Computed values

r2SCAN+rVV10 run on Pt₂Te₃(0001)/Dy₂O₃(110) junction (remark: this method failed a lab check: work of separation) finished: interface separation energy = 0.483 J m-2
r2SCAN+rVV10 run on MgAg(110)/CaF₂(111) junction (remark: this method failed a lab check: work of separation) finished: interface separation energy = 0.503 J m-2